Simulation summary

1. Au4LaBa3 [P4/mmm]: r2SCAN meta-GGA enthalpy of formation -0.78 eV atom⁻¹
2. Co4NdB [P6/mmm]: r2SCAN meta-GGA enthalpy of formation -0.13 eV atom⁻¹
3. Ta2CuS6 [C2/m]: r2SCAN+rVV10 enthalpy of formation -0.87 eV atom⁻¹
4. Al3Rh2Mg [Cmcm]: r2SCAN meta-GGA enthalpy of formation -0.72 eV atom⁻¹
5. Ga3Rh4YLa2 [P-4m2]: r2SCAN meta-GGA enthalpy of formation -0.86 eV atom⁻¹
6. PaTm2Tl2Se6 [C2/m]: r2SCAN+rVV10 enthalpy of formation -1.58 eV atom⁻¹
7. Li2Cs3F6 [I4/mmm]: r2SCAN meta-GGA enthalpy of formation -2.67 eV atom⁻¹
8. CrP2S6 [R3]: r2SCAN+rVV10 enthalpy of formation -0.41 eV atom⁻¹